First-principles data

Formula & Case & Theory & Effective coordination number around Ni & Average bond distance of Ni to its bonded neighbors [Å] & Effective coordination number around Zr & Average bond distance of Zr to its bonded neighbors [Å] & Effective coordination number around O & Average bond distance of O to its bonded neighbors [Å] \\
\hline
Ni-doped antipolar orthorhombic Pbca ZrO$_2$ with 3.12% Ni on the cation sites and 1.56% charge-compensating O vacancies on the O sites & stress-free, one quasi-random Zr31NiO63 cell & r2SCAN+rVV10 & 5.1 & 2.079 & 6.8 & 2.146 & 3.4 & 2.143 \\